Q: What does PBEsol on rescaled r2SCAN geometries give for (111) cleavage through a layer of substitutional Mn on Cu sites in Cu (Fm-3m, no. 225) (Mn areal density 4.52 nm⁻², i.e. 1 per 4 in-plane primitive cells, uncharged cell, interlayer spacing 2.06 Å at the cut) (remark: the same calculation in r2SCAN missed its lab check)?
A: The change in relaxed work of separation per Mn atom (bulk-to-surface segregation energy, negative if embrittling) is -0.02 eV and the relative change in relaxed work of separation with respect to the pure crystal is -0.5 %.

Task: estimate the PBEsol on rescaled r2SCAN geometries result for (111) cleavage through a layer of substitutional Mn on Al sites in Al (Fm-3m, no. 225) (Mn areal density 3.63 nm⁻², i.e. 1 per 4 in-plane primitive cells, uncharged cell, interlayer spacing 2.30 Å at the cut) (remark: the same calculation in r2SCAN missed its lab check).
Answer: change in relaxed work of separation per Mn atom (bulk-to-surface segregation energy, negative if embrittling) 0.34 eV and relative change in relaxed work of separation with respect to the pure crystal 10.1 %